clean W(110), surface W atom (bonded to H and 10 W; level with the adsorbate-free surface's top heavy atom; one of 2 alike) beside reacted HexSH (split into C6H13S (on W) and H (on W)), coverage 0.88 × 10¹⁴ cm⁻² by r²SCAN on r²SCAN+rVV10 geometries (remark: other products may be lower) → Bader charge on W in the ground state 0.12 e, Bader charge on W in the core-hole state, including the charge of the hole -0.47 e, initial-state ΔBE(W 4f7/2) range across like atoms (max − min) 0.07 eV